First-principles data

rhombohedral yttrium oxyfluoride in R-3m, gold interstitial (Au_i) by r²SCAN with HSE06 band edges (remark: a lower state may be missing; the guest may have taken a host atom's site; such peaks were too low in GaN) → emission maximum assuming radiative hole capture by a center of charge -1 1.90 eV
hexagonal La2O3 in P-3m1, Au on La's site by r²SCAN with HSE06 band edges (remark: such peaks were too low in GaN) → emission maximum assuming radiative hole capture by a center of charge -1 1.17 eV
InAl3P4 in P-43m, manganese atom occupying an indium lattice site (Mn_In), an ordered alloy by r²SCAN with HSE06 band edges (remark: such peaks were too low in GaN; this method missed its lab check on levels) → peak photon energy emitted if electron capture by the 0 charge state is radiative 1.36 eV
sphalerite (zinc(II) sulfide), hydrogen interstitial (H_i) by r²SCAN with HSE06 band edges (remark: such peaks were too low in GaN) → emission maximum assuming radiative hole capture by a center of charge -1 0.99 eV
Zn4SeS3 in P-43m, oxygen interstitial (O_i), an ordered alloy by r²SCAN with HSE06 band edges (remark: a lower state may be missing; such peaks were too low in GaN) → peak photon energy emitted if electron capture by the +1 charge state is radiative 2.25 eV
Aurivillius-phase SBT in Cmc21, ruthenium atom occupying a bismuth lattice site (Ru_Bi) by r²SCAN with HSE06 band edges (remark: such peaks were too low in GaN) → emission maximum assuming radiative hole capture by a center of charge +1 1.19 eV
BiSbTe3 in P2/m, cobalt atom occupying a bismuth lattice site (Co_Bi), an ordered alloy by r²SCAN+rVV10 with HSE06 band edges (remark: an unsure finite-size correction; a charge may not be stable; such peaks were too low in GaN; this method missed its lab check on levels) → emission maximum assuming radiative hole capture by a center of charge -2 0.34 eV